First-principles data

We ran optB88-vdW//rev-vdW-DF2 on the reaction MoCp(CO)2(NO)* → Mo(cyclo[CCHCHCHCH])(CO)2(NO)* + H* on Mo(110) precovered with 11.4 H per nm² (1.75 nm² cell) (remark: the same calculation in rev-vdW-DF2 missed its lab check on clean surfaces' barriers; the barrier may be too high, as the path starts above the reactants' lowest state) and found that its ETS relative to the gas-phase reactant is -3.28 eV and its coverage-induced shift of the transition-state energy from its clean-surface value, both relative to the gas phase is 0.63 eV.
When the reaction BH2N(C(CH3)(NCH3))(CH3)* → Me-amd* + BH2* on Ir(111) (Me-amd: N,N'-dimethylacetamidinate) is calculated with r²SCAN+rVV10//rev-vdW-DF2 (remark: the same calculation in rev-vdW-DF2 missed its lab check; only an estimate, as no saddle converged; further bonds break past the saddle), the ETS relative to the gas-phase reactant is -2.75 eV.